First-principles data

We ran RPBE ΔSCF on r2SCAN+rVV10 geometries on a C atom (in C4O4W; bonded to O and W; one of 4 alike) of the adsorbed product of the step W(CO)5* → W(CO)4* + CO* (earlier: W(CO)6 dissociates at its bond to CO) on bare Al(111) (coverage 0.91 per nm²) (remark: its lab check passed, but had no case like this; the product may have lower forms) and found that its EB(C 1s) (EF = 0, calibrated to one experimental line) is 285.74 eV.